First-principles data

When SrPt<sub>2</sub>In<sub>2</sub> [C2/m, #12] is calculated with r2SCAN meta-GGA, the width of the energy range where the principal components of Re ε differ in sign is 0.00 eV and the absorptive part ε<sub>2</sub> of the interband dielectric function averaged from 800 to 2500 nm is 42.

We ran r2SCAN meta-GGA on ErPdP [Pnma, #62] and found that its 5d-projected electron count per Er site in the occupied bands is 2.2, its 4d-projected electron count per Pd site in the occupied bands is 9.3, its mean energy of the filled palladium 4d states measured from the Fermi level is -3.83 eV, its 3p-projected electron count per P site in the occupied bands is 3.8 and its mean energy of the filled phosphorus 3p states measured from the Fermi level is -4.15 eV.

We ran r2SCAN meta-GGA on CaRh<sub>2</sub>Ga<sub>9</sub> [P6/mmm, #191] and found that its optical reflectivity R at 450 nm is 63 %, its optical reflectivity R at 550 nm is 64 %, its optical reflectivity R at 633 nm is 64 % and its optical reflectivity R at 650 nm is 64 %.

We ran r2SCAN meta-GGA on K<sub>2</sub>CdNp<sub>3</sub>O<sub>12</sub> [C2/m, #12] and found that its E<sub>form</sub> is -2.5 eV/atom.

When Ru<sub>2</sub>HfSi [P4/mmm, #123] is calculated with r2SCAN meta-GGA, the volume is 15 Å³/atom.

We ran r2SCAN+rVV10 on RbLiSnSb<sub>2</sub> [I-4m2, #119] and found that its mean energy of the filled antimony 5s states measured from the Fermi level is -8.77 eV, its 5p-projected electron count per Sb site in the occupied bands is 3.9 and its mean energy of the filled antimony 5p states measured from the Fermi level is -1.95 eV.

We ran r2SCAN meta-GGA on MnPt<sub>9</sub>Ge<sub>2</sub> [P4/mmm, #123] and found that its volume is 15 Å³/atom.

We ran r2SCAN meta-GGA on LaY<sub>2</sub>GaC [P4/mmm, #123] and found that its electric field gradient V<sub>zz</sub> at Ga is 2.41 ×10²¹ V/m², its η of the EFG at Ga is 0.00, its magnitude of the Ga quadrupole coupling constant is 9.97 MHz, its highest NQR transition frequency for Ga is 4.99 MHz, its electric field gradient V<sub>zz</sub> at C is -0.18 ×10²¹ V/m² and its η of the EFG at C is 0.00.

We ran r2SCAN meta-GGA on TaV<sub>5</sub>Pt<sub>2</sub> [P-4m2, #115] and found that its DOS(E<sub>F</sub>) is 0.89 per eV per atom.

We ran r2SCAN meta-GGA on Y3Ag2In4 [C2/m] and found that its plasma energy ħω_p is 3.14 eV, its RMS Fermi velocity is 4.24 ×10⁵ m/s, its ρλ is 23.0 ×10⁻¹⁶ Ω m², its ħω_p,min is 2.76 eV, its maximum plasma energy ħω_p is 3.46 eV and its resistivity × MFP along the best axis is 19.0 ×10⁻¹⁶ Ω m².

When RhCu<sub>6</sub> [R-3m, #166] is calculated with r2SCAN meta-GGA, the optical reflectivity R at 450 nm is 61 %, the optical reflectivity R at 550 nm is 66 %, the optical reflectivity R at 633 nm is 69 % and the optical reflectivity R at 650 nm is 69 %.

We ran r2SCAN meta-GGA on LaAuSn<sub>2</sub> [P2<sub>1</sub>/m, #11] and found that its electric field gradient V<sub>zz</sub> at La is -2.97 ×10²¹ V/m², its η of the EFG at La is 0.56, its magnitude of the La quadrupole coupling constant is 14.8 MHz and its highest NQR transition frequency for La is 3.07 MHz.